Calculated properties

wurtzite gallium nitride [P63mc], nearest-neighbor Ca_Ga–Sn_Ga pair, charge +1, spin 1/2, about C1 symmetry, nucleus: Ga with 4 N at 1.93 to 1.95 Å, 4.65 Å from the atom with the most spin; r2SCAN on HSE06 geometries (remark: the sign means little, as η is near 1); ⁶⁹Ga quadrupole coupling constant 4.30 MHz
monoclinic gallium(III) oxide, Ir_Ga center, charge +1, spin 1/2, on the Ga site with 6 O at a mean 2.00 Å, about Cs symmetry, nucleus: Ga with 6 O at 1.92 to 2.10 Å, 3.1 Å from the atom with the most spin, mean of 2 alike; r2SCAN on HSE06 geometries; ⁶⁹Ga quadrupole coupling constant 11.3 MHz; net spin within the atom's Voronoi cell -0.001 electrons